Calculated properties

formula	symmetry	system	method	remark	result
PtHg4	Im-3m	r2SCAN structure	r2SCAN + Boltzmann transport with a constant relaxation time	this method missed its lab check on Hall coefficients for a constant mean free path	295 K ordinary Hall coeff. (low field, − for electrons, + for holes) 21.5 ×10⁻¹⁰ m³/C
interstitial H2 molecule in 3:1:2 amorphous In-Ga-Zn oxide (ratio In:Ga:Zn)	-	mean over sites beside voids	HISS + transition-state theory with r2SCAN prefactors	a learned potential made the glass; not checked against measurements	log10 of the lowest-barrier hop's rate per second, charge 0, H2 moving to another site, at 100 °C -1.0; log10 of the lowest-barrier hop's rate per second, charge 0, H2 moving to another site, at 250 °C 2.8; log10 of the lowest-barrier hop's rate per second, charge 0, H2 moving to another site, at 400 °C 4.8